Computed values

reaction MgH$_{2}$(g) + e⁻ → MgH⁺(g) + H(g) + 2e⁻
functional: r2SCAN-D4//ωB97X-D3(BJ)
remark: not checked against measurements
thermochemical threshold energy at 0 K: 9.93 eV

In,Nb:Hf$_{0.5}$Zr$_{0.5}$O$_{2}$, orthorhombic Pbcn, 12.5% In + 12.5% Nb on cation sites, zero pressure, one Hf$_{12}$Zr$_{12}$In$_{4}$Nb$_{4}$O$_{64}$ SQS
functional: r2SCAN+rVV10
effective coordination number of In: 5.8
mean bond length of In: 2.150 Å
effective coordination number of Hf: 5.7
mean bond length of Hf: 2.079 Å
effective coordination number of Zr: 5.7
mean bond length of Zr: 2.092 Å

the reaction AlH2(Cp)* → AlH(Cp)* + H* on Al-terminated θ-CuAl2(001)
functional: r2SCAN+rVV10//rev-vdW-DF2
remark: the same calculation in rev-vdW-DF2 missed its lab check; the saddle is mainly another motion than the bond's breaking
activation barrier from the adsorbed reactant: 0.71 eV
energy of the transition state relative to the gas-phase reactant: -1.31 eV

hexagonal wurtzite GaN, (0001) film, equibiaxial strain -3% (tensile positive)
functional: r2SCAN+rVV10
remark: not checked against measurements
static permittivity perpendicular to c (at fixed strain): 8.84
static permittivity along c (at fixed strain): 10.19

gaseous BH2Me, name: methylborane
functional: binary-encounter-Bethe (BEB) theory on Hartree-Fock orbitals with an ωB97M-V threshold
remark: not checked against measurements
electron-impact ionization rate coefficient (Maxwellian electrons, kT = 2 eV): 6.9e-17 m³/s
electron-impact ionization rate coefficient (Maxwellian electrons, kT = 3 eV): 7.7e-16 m³/s
electron-impact ionization rate coefficient (Maxwellian electrons, kT = 5 eV): 6.2e-15 m³/s
electron-impact ionization rate coefficient (Maxwellian electrons, kT = 10 eV): 3.7e-14 m³/s

Ir(111) with one top-layer Ir atom replaced by Hf
functional: BEEF-vdW on rescaled rev-vdW-DF2 geometries
remark: the same calculation in rev-vdW-DF2 missed its lab check on pure metals
substitution energy (Hf taken from solid Hf, Ir returned to solid Ir): -2.67 eV
segregation energy (from the like site 4.4 Å deep, negative if this site is favored): -0.23 eV

GeSn model cluster GeH$_{3}$-SnH$_{3}$ at the second transition state of its germanium–tin bond scission by HF in aqueous medium, 3 further explicit waters, etchant at 1 mol/L, direct path with no adduct; at this point: 2 H transfers
functional: ωB97M-V/SMD//B3LYP-D4
Ge-Sn Wiberg bond order (bond to the leaving group): 0.07
intrinsic atomic orbital charge on the central Ge: 0.82 e
intrinsic atomic orbital charge on the leaving Sn: 0.18 e

Co1 Si2 Y1 (space group No. 63), r2SCAN-relaxed structure, c < a < b
functional: PBEsol + Boltzmann transport with a constant mean free path
remark: the same calculation in r2SCAN missed its lab check; so anisotropic that a polycrystal's value can lie far from the mean
ordinary weak-field Hall coefficient at 295 K (negative if electron-like) (field along a): 2.80 ×10⁻¹⁰ m³/C
ordinary weak-field Hall coefficient at 295 K (negative if electron-like) (field along b): 0.497 ×10⁻¹⁰ m³/C
ordinary weak-field Hall coefficient at 295 K (negative if electron-like) (field along c): 2.07 ×10⁻¹⁰ m³/C
ordinary weak-field Hall coefficient at 295 K (negative if electron-like) (averaged over directions): 1.79 ×10⁻¹⁰ m³/C

a regular Si atom (as a self-trapping site) near the interface of monoclinic HfO2(001) on amorphous SiO2, 0.6 Å into the amorphous SiO2 from interface 1, at a site bonded to 4 O
functional: HSE06
remark: one site in one model; the carrier is trapped on other atoms nearby
net spin moment (charge state +2): 0.00 μB

InGaZnO$_{4}$ in a low-density amorphous state at 5.24 g/cm³, O atom (bonded to 3 In at 2.05 to 2.18 Å), melt-quench model no. 3, without defects
functional: HSE06 on r2SCAN geometries
remark: such values missed their lab check; a learned potential made the glass
quadrupole coupling C_Q of ¹⁷O: 3.11 MHz

amorphous Al$_{2}$O$_{3}$ film surface with an areal OH density of 7.2/nm², reaction [C4H10O3P]* + Mo(CO)6 → [C4H10O3P]Mo(CO)5* + CO at a full inhibitor layer of butylphosphonic acid (bound by BuPO3H2 + OH* → PC4H10O3* + H2O; 5.4 per nm²), less one molecule per cell,, surface cell area 1.11 nm²
functional: rev-vdW-DF2//r2SCAN+rVV10
remark: not checked against measurements; one patch of a glass that a learned potential made; the reference layer relaxed to a lower form; the slab has a lower form
reaction energy (from the separated reactants to the adsorbed products): 1.38 eV
reaction energy (from the separated reactants to the separated products): 1.39 eV

Al1 N1, titanium replacing aluminum, neutral charge state, 1 unpaired electron, defect concentration 1 × 10²⁰ cm⁻³
functional: PBEsol (partly with r2SCAN force constants) + T-matrix and Boltzmann transport
remark: the same calculation in r2SCAN missed its lab check; leaves out scattering by the defect's spin or reorientation; the force constants are rough; sensitive to a small gap between the defect's levels
lattice thermal conductivity at 300 K (perpendicular to c): 145 W/(m K)
lattice thermal conductivity at 300 K (along c): 142 W/(m K)

ZnEt2 adsorbed on Si0.5Ge0.5(100)-(2×1), with one H on each dimer atom, coverage 0.82 per nm², reacted: split into ZnC2H5 (on Ge) and C2H5 (on Si), 1 Zn-C bond opened
functional: rev-vdW-DF2//r2SCAN+rVV10
remark: not checked against measurements; one random arrangement of the alloy; other products may be lower
reactive adsorption energy from the gas (negative if exothermic): -0.93 eV

crystalline InGaZnO$_{4}$ (R3m) containing 4.9×10²⁰ cm⁻³ of substitutional Zr on 4% of the Ga positions, gallium and zinc occupying different crystal layers, neutral dopant superlattice, r2SCAN cell parameters of the undoped host, SOC excluded
functional: LAK on r2SCAN geometries
remark: not checked against measurements
band velocity relative to the undoped band's (corrected for the array's band folding, at the Fermi surface): 0.98
spectral weight kept by the unfolded band (at the Fermi surface): 99 %
share of the band on Zr (at the Fermi surface): 0.3 %
share of the band on the replaced atom before doping (at the Fermi surface): 0.7 %

gaseous Sb(NMe2), name: (dimethylamido)antimony
functional: ωB97M-V//ωB97X-D3(BJ)
Sb 5p share of the extra electron's orbital in the relaxed anion: 97 %
root-mean-square radius of the extra electron's orbital in the relaxed anion: 2.0 Å

amorphous In-Ga-Zn oxide (In:Ga:Zn = 5:1:6), Zn atom (bonded to 4 O; 3.78 Å from the defect) at an O vacancy holding one H (charge -1; as H on metal; the missing O was bonded to 2 In and 2 Zn; nearest metals Zn at 1.9 Å, In at 2.1 Å, In at 2.1 Å, Zn at 2.5 Å and In at 3.2 Å)
functional: r2SCAN
remark: not checked against measurements; a learned potential made the glass; it may ionize in a larger cell; metals trap two of the electrons, and in HSE06 such forms are almost never as stable as charge +1; without the cell's charged background, about 0.2 eV higher per unit of positive charge; with the core hole its sign may differ
initial-state Zn 1s binding-energy shift (relative to its element's mean in the defect-free film): -0.28 eV
initial-state Zn 1s binding-energy shift (relative to the same atom without the defect): 0.39 eV

rutile TiO$_{2}$ with 1 Ti replaced by Nd and 1 O by F in a supercell of 8 formula units, lowest-energy arrangement identified, zero stress, space group P1, ideal rutile cell setting with a ≤ b
functional: PBEsol
remark: not checked against measurements; the rutile cell is partly reconstructed; the cell is polar, so this may be a frozen ferroelectric's response; undoped rutile TiO2 comes out much too soft; includes local shifts around the defects
ionic polarization from formal charges: 5.7 μC/cm²

missing oxygen atom in amorphous In-Ga-Zn oxide with In, Ga and Zn in the atomic ratio 1:4:1, 174-atom cell, configuration 2
functional: DD-PBE0 + transition-state theory with r2SCAN prefactors
remark: a learned potential made the glass; not checked against measurements
activation energy of the defect's diffusivity (charge +2, 100 to 400 °C): 1.21 eV
log10 of the diffusivity's Arrhenius prefactor in cm²/s (charge +2, 100 to 400 °C): -2.1

aqueous conversion of [Hf(C3H2O4)(OH)2(H2O)3] (distorted pentagonal bipyramidal, singlet, ligand bound by 2 carboxyl O) to [Hf(C3H3O4)(OH)3(H2O)2] (octahedral, singlet, ligand bound by 1 carboxyl O, protonated at carboxyl O), balanced by liquid water; ligand, in any protonation state: malonate
functional: ωB97M-V/SMD//B3LYP-D4 with no outer waters
remark: not checked against measurements
standard Gibbs energy change at 25 °C: 15.0 kJ/mol

InP(100)-(2×2), ending in P dimers with one H each, band of the bend of PH bonded to two In and P (the higher in wavenumber of 2 such; 4 modes per cell), 1.4 nm² surface cell
functional: PBEsol
remark: not checked against measurements; rough, from few k-points
infrared intensity (per cell, summed over both in-plane directions): 490 km/mol

diamond (C), substitutional oxygen, neutral charge state, spin magnetic moment 2 μ$_{B}$
functional: r2SCAN + T-matrix
remark: not checked against measurements; leaves out scattering by the defect's spin or reorientation
resonant phonon-scattering frequency: 13 THz

AlH$_{2}$(acac)* on Al–Sc-terminated Al$_{3}$Sc(111), acac: acetylacetonate
functional: rev-vdW-DF2
remark: this method missed its lab check
adsorption energy (negative if bound): -1.77 eV
formation energy (against Al(s), CH4(g), H2O(g) and H2(g)): 2.46 eV

Al1 Sb1, beryllium replacing aluminum, defect charge -1, concentration 1e20 cm⁻³, carrier-phonon scattering not included
functional: r2SCAN + T-matrix and Boltzmann transport
remark: this method missed its lab check on dopants that give free carriers; the defect's scattering is probably a little low
mean phonon-defect scattering rate (0.5 THz): 0.0037 ns⁻¹
mean phonon-defect scattering rate (1 THz): 0.091 ns⁻¹
mean phonon-defect scattering rate (1.5 THz): 1.1 ns⁻¹
mean phonon-defect scattering rate (2 THz): 8.2 ns⁻¹
mean phonon-defect scattering rate (3 THz): 19 ns⁻¹

isolated slab with 6 metal-atom layers built from bulk P21/c ZrO$_{2}$ in the (010) orientation, under +3% biaxial strain, clean surfaces
functional: HSE06 on r2SCAN+rVV10 geometries
remark: not checked against measurements; the k-mesh can miss a band edge
ionisation energy (mean of both faces): 8.57 eV
electron affinity (mean of both faces): 3.54 eV
calculated band gap (counting any surface states): 5.03 eV